DFT results

| Formula | Space group | Case | Method | Result |
|---|---|---|---|---|
| Cs2CdI4 | P2_1/m, #11 | - | PBE | formation energy -1.20 eV per atom |
| K2Hg2MnS4 | C2/c, #15 | - | r²SCAN | largest atomic moment 4.04 μB; magnetisation 0.00 T; lead of parallel spins over the best other order -185 meV per magnetic atom |
| Ra2FeRuO6 | P-6m2, #187 | double counting: following, kelvin: 600 | PBEsol+DMFT at 600 K, paramagnetic | gap of the paramagnet by DMFT 0.6 eV; paramagnet's largest lasting local moment along one axis by DMFT 4.6 μB; largest instantaneous local moment along one axis by DMFT 4.66 μB |
| CrVTeBr3 | Ima2, #46 | - | r²SCAN+U+rVV10 | volume 26.6 Å³ per atom |
| K2Ti2O3S2 | C2/m | - | r²SCAN+rVV10 | shear modulus 29 GPa; Young's modulus 74 GPa |
| Cs2KSrF6 | Fm-3m, #225 | - | r²SCAN | shear modulus 13 GPa; Young's modulus 33 GPa |
| Hf3Zr2IrSb3 | P6_3/mcm, #193 | - | PBE | formation energy -0.64 eV per atom |
| MnSn2Te2I2 | R-3m, #166 | - | r²SCAN+rVV10 | largest atomic moment 4.47 μB; magnetisation 0.00 T; lead of parallel spins over the best other order -2.9 meV per magnetic atom |